First-principles data

MgBeTe₂ (No. 122)
functional: Boltzmann equation in r2SCAN
coherence fraction κC/(κP + κC) at 300 K from r2SCAN BTE calculations: 0.71 %
ratio of maximum to minimum directional lattice thermal conductivity at 300 K from the Boltzmann transport equation with the r2SCAN functional: 1.14
worst-direction phonon thermal conductivity kph at 300 K (Boltzmann transport, r2SCAN): 14.63 W/m·K
average phonon broadening relative to mode frequency at 300 K from the BTE with the r2SCAN functional: 0.50 %
average lattice thermal conductivity at 300 K (r2SCAN): 16.02 W/m·K

ZrSe5 (Cmcm)
functional: Boltzmann equation in r2SCAN+rVV10
coherence fraction κC/(κP + κC) at 300 K from r2SCAN BTE calculations: 6.00 %
r2SCAN+vdW average phonon linewidth-to-frequency ratio at 300 K: 2.8 %